Calculated properties

Ta(CH₃OH)(NH) adsorbed on the nitrogen-terminated (101̄1) face of epsilon-phase TaN / rev-vdW-DF2 (remark: this method missed its lab check) / E_form (ref. Ta(s), CH₄(g), H₂O(g), NH₃(g), H₂(g)) -0.72 eV
CHCH(O)CHC on Ru(0001) / optB88-vdW//rev-vdW-DF2 (remark: the same calculation in rev-vdW-DF2 missed its lab check) / formation energy (gas-phase references: CH₄, H₂O, H₂) 4.28 eV
O at an interstitial site in amorphous In-Ga-Zn oxide (In:Ga:Zn = 1:1:2 at. ratio), at a site where it rests at charge 0 as a peroxide ion, with O bonded to In at 2.17 Å, Zn at 2.25 Å, In at 2.31 Å, and O bonded to Zn at 1.95 Å, In at 2.12 Å, Fermi level at the conduction band minimum, against ½O2 / HSE06 (remark: a learned potential made the glass; not checked against measurements, and a related check on crystals missed; one site in one model) / E_form, charge state 0 1.06 eV / E_form, charge state -2 -1.33 eV
N(CH₃)₂ adsorbate on the NiAl(110) slab with mixed Al–Ni termination and a pre-existing O adlayer of 6.4 atoms/nm², slab cell with a surface area of 0.94 nm² / RPBE//rev-vdW-DF2 (remark: the same calculation in rev-vdW-DF2 missed its lab check on clean surfaces; the search may have missed a lower arrangement of the layer) / formation energy (gas-phase references: CH₄, NH₃, H₂) 2.36 eV / ΔΔE_ads vs. clean surface (positive = weaker binding) -0.25 eV
TiCp adsorbed on Al-terminated γ-TiAl(110) / RPBE//rev-vdW-DF2 (remark: the same calculation in rev-vdW-DF2 missed its lab check) / formation energy referenced to solid Ti and gas-phase CH₄ and H₂ 4.85 eV
OH adsorbed on Si-terminated hexagonal MoSi2(10-11) / optB88-vdW//rev-vdW-DF2 (remark: the same calculation in rev-vdW-DF2 missed its lab check) / ΔEf [H₂O(g)/H₂(g) reference] -1.22 eV
SiClI2 adsorbed on Si-terminated TiSi(210) (axes b < c < a) / rev-vdW-DF2 (remark: this method missed its lab check; some starts fell apart, so it may be short-lived) / formation energy w.r.t. HCl(g) + SiH₄(g) + HI(g) + H₂(g) -4.32 eV
N on O's site in amorphous Ga2O3, at an O site originally bonded to Ga at 1.90 Å, Ga at 1.90 Å, Ga at 1.98 Å, Fermi level at the conduction band minimum, against ½N2 and ½O2 / r2SCAN (remark: a learned potential made the glass; not checked against measurements, and a related check on crystals missed; a single hole may be bound too weakly; one site in one model) / E_form, charge state 0 4.51 eV
cyclic adsorbate cyclo[C(C)CHCHCHCH] on a Rh(111) slab / r2SCAN+rVV10//rev-vdW-DF2 (remark: the same calculation in rev-vdW-DF2 missed its lab check; the slab's lower magnetic state isn't used) / ΔEf [CH₄(g)/H₂(g) reference] 6.22 eV
Ir(C₂H₅)Cl₂ on Ir(111) / optB88-vdW//rev-vdW-DF2 (remark: the same calculation in rev-vdW-DF2 missed its lab check; some starts fell apart, so it may be short-lived) / ΔE_form (ref. Ir(s), CH₄(g), HCl(g), H₂(g)) 0.13 eV
Mo(C₂H₄)Cl₃ on Mo(110) / r2SCAN+rVV10//rev-vdW-DF2 (remark: the same calculation in rev-vdW-DF2 missed its lab check) / ΔE_form (ref. Mo(s), CH₄(g), HCl(g), H₂(g)) -4.11 eV
Al(acac) adsorbed on Al/Ir-terminated IrAl(110), acac: acetylacetonate / RPBE//rev-vdW-DF2 (remark: the same calculation in rev-vdW-DF2 missed its lab check) / ΔE_form (ref. Al(s), CH₄(g), H₂O(g), H₂(g)) 3.20 eV
Cl at an interstitial site in amorphous In-Ga-Zn oxide (In:Ga:Zn = 1:1:4 at. ratio), where at net charge -1 it sits as a chloride ion forming 2.39 Å, 2.46 Å and 2.66 Å Cl–Zn bonds, electron chemical potential at the CBM, referred to (1/2)Cl₂ / r2SCAN (remark: a learned potential made the glass; not checked against measurements; one site in one model) / E_form, charge state -1 -0.93 eV
nitrogen substituting for oxygen in amorphous InGaZnO₄ with a low density of 4.75 g/cm³, in place of O that had bonds to Ga (1.88 Å), Zn (2.01 Å) and In (2.26 and 2.45 Å), n-type limit (EF at CBM), ½N₂ and ½O₂ reservoirs / HISS (remark: a learned potential made the glass; not checked against measurements, and a related check on crystals missed; a single hole may be bound too weakly; one site in one model) / E_form, charge state 0 4.53 eV
adsorbed SiIN(C(CH₃)(NCH₃))(CH₃) on the Si-terminated CoSi₂(111) surface / rev-vdW-DF2 (remark: this method missed its lab check) / E_f vs. CH₄(g), NH₃(g), SiH₄(g), HI(g) and H₂(g) 1.28 eV
Ni/Si-terminated NiSi(111) with adsorbed CH₂CC / RPBE//rev-vdW-DF2 (remark: the same calculation in rev-vdW-DF2 missed its lab check) / ΔEf [CH₄(g)/H₂(g) reference] 4.79 eV
CCHCHCHC adsorbed on Sc/Si-terminated ScSi(010) (axes c < a < b) / rev-vdW-DF2 (remark: this method missed its lab check) / ΔEf [CH₄(g)/H₂(g) reference] 5.78 eV
Al(C₂H₅)Br adspecies on the Al termination of Al₃Ti(110) / optB88-vdW//rev-vdW-DF2 (remark: the same calculation in rev-vdW-DF2 missed its lab check) / ΔE_form (ref. Al(s), HBr(g), CH₄(g), H₂(g)) -1.16 eV
P adatom on Si-terminated NbSi₂(101̄2) / optB88-vdW//rev-vdW-DF2 (remark: the same calculation in rev-vdW-DF2 missed its lab check) / ΔEf [PH₃(g)/H₂(g) reference] -1.40 eV
Ni(cyclo[C(CHCH3)CHCHCHCH]) adsorbed on Ni-terminated δ-Ni2Si(100) (axes b < a < c) / optB88-vdW//rev-vdW-DF2 (remark: the same calculation in rev-vdW-DF2 missed its lab check) / formation energy referenced to solid Ni and gas-phase CH₄ and H₂ 5.15 eV
F at an interstitial site in amorphous In-Ga-Zn oxide (In:Ga:Zn = 2:1:2 at. ratio), fluoride when the charge is -1, with F bonds of 2.03 Å to Zn, 2.26 Å to In and 2.48 Å to a second Zn, Fermi level at the CB minimum, μ_F taken from ½F₂ / DD-PBE0 (remark: a learned potential made the glass; not checked against measurements; one site in one model) / E_form, charge state -1 -3.25 eV
HCO on the Si-terminated PtSi(011) surface (axes b < a < c) / RPBE//rev-vdW-DF2 (remark: the same calculation in rev-vdW-DF2 missed its lab check) / formation energy (gas-phase references: CH₄, H₂O, H₂) 2.03 eV
chlorine substituting for oxygen in amorphous indium zinc oxide with In:Zn = 5:1, O site with O–In bonds of 2.09, 2.10 and 2.16 Å before defect formation, εF at the CBM, μ = ½E(Cl₂) and ½E(O₂) / HSE06 (relaxed in HSE06) (remark: a learned potential made the glass; not checked against measurements; one site in one model; may include the glass's own relaxation; includes a lasting rearrangement of the glass) / E_form, charge state +1 1.20 eV
Co/Si-terminated CoSi(100) with adsorbed SiI₃ / r2SCAN+rVV10//rev-vdW-DF2 (remark: the same calculation in rev-vdW-DF2 missed its lab check; some starts fell apart, so it may be short-lived; the slab's lower magnetic state isn't used) / formation energy (gas-phase references: HI, SiH₄, H₂) -4.84 eV
Ni(CO)₂ on Ni(111) / optB88-vdW//rev-vdW-DF2 (remark: the same calculation in rev-vdW-DF2 missed its lab check) / ΔE_form (ref. Ni(s), CH₄(g), H₂O(g), H₂(g)) 2.53 eV
interstitial F in amorphous In-Ga-O with an In/Ga atomic ratio of 1/1, fluoride site in the -1 state, F bound to 3 In (2.22, 2.35, 2.53 Å), EF at the CB edge, vs. ½F₂ / HSE06 (remark: a learned potential made the glass; not checked against measurements; one site in one model) / E_form, charge state -1 -2.70 eV